Simulation summary

Mn₄O₁₁Sr₄ (#38) | r2SCAN | crystallographic density Dx 5.26 g/cm3 | energy above the lowest-energy combination of other phases 14 meV atom⁻¹ | E_coh 5.32 eV per atom
LiMnGaAs2 (Pmmn) | r2SCAN+rVV10 | crystallographic density Dx 4.65 g/cm3 | E_coh 3.23 eV per atom
CrMn₃O₈ (#10) | r2SCAN+U | crystallographic density Dx 4.79 g/cm3 | energy above the lowest-energy combination of other phases 66 meV atom⁻¹
stannite-type CuInMn₂Se₄ | r2SCAN | crystallographic density Dx 5.08 g/cm3 | energy above the lowest-energy combination of other phases 5 meV atom⁻¹ | E_coh 3.60 eV per atom